First-principles data

Within r²SCAN, the (210) surface of BeB2CN4 (Pmn21) is found to have an E_surf of 1.87 J/m2.
Within HSE, OsBeSi (Fdd2, no. 43) is found to have a calculated VBM–CBM gap of 1.79 eV.
Within r2SCAN, for the best-conducting or the mean polarisation, Zn₄Sn₃TaN₈ (Cm, no. 8) (wavelength: 633, thickness: 10) is found to have a lowest plasmon energy for the most conductive or the average polarisation of 1.07 eV and a photon energy at which the imaginary part of the interband dielectric function reaches 1 (highest-conductivity polarization or polarization average) of 0.59 eV.
Within r²SCAN, the (1 0 0) facet of CaPt₄Sn₁₂ (Im3̄, no. 204) is found to have a work function φ of 4.21 eV.
Al₂O₃ (P3̄m1, no. 164) was studied in r²SCAN, where its α_V/3 at 300 K (r2SCAN, full QHA) equals 4.2 ppm/°C and its fraction of the positive contribution to thermal expansion canceled by modes with negative Grüneisen parameters at 300 K (r2SCAN) equals 4 %. Experiment gives Al2O3 (R-3c) a linear thermal expansion coefficient of 8.3 10⁻⁶/K (FP fiber).
Ti₇NbN₈ (Fm3̄m, no. 225) was studied in phonons alone in r2SCAN, at 300 K, where its electron MFP at 300 K from r²SCAN equals 2.6 nm.
Within r²SCAN, the (1 1 1) facet of MgFe₂As₂ (P2/c, no. 13) is found to have an E_surf of 0.62 J/m2.
FeAlF₅ (C2/m, no. 12) was studied in r2SCAN+U, where its G equals 45 GPa and its Young modulus equals 113 GPa.